DFT results

Compound	Case	Functional	Remark	Result
interfacial Ru in the Cu(111)/Ti-TiN(111) coincidence interface (Ti-terminated TiN)	one solute atom per 0.66 nm², matched at 4:3 surface cells, rotated by 30°, TiN strained by -2.4% and -2.4%	r2SCAN meta-GGA	this method missed its lab check; an idealized interface, with no sites tried inside the TiN; the conductor would break within itself first	Rice-Wang change in work of separation per solute atom, solute on the Cu fracture surface (negative if embrittling) 1.15 eV; change in work of separation per area for cleavage that leaves the solute on copper 0.28 J/m^2
sulfur substituting for aluminum at the Σ7 (321)[-111] symmetric tilt grain boundary in CsCl-type RuAl	one solute atom per 1.00 nm²	r2SCAN meta-GGA	not checked against measurements; the host has moments that may be an artifact	Δ(2γ_int) per solute atom in the Rice-Wang model, solute at its most stable site on either fracture surface (negative = embrittling) -1.13 eV; change in work of separation per unit area (solute at its most stable site on either fracture surface) -0.18 J/m^2; E(solute at its most stable site on either fracture surface) − E(solute substituted in bulk RuAl) -2.03 eV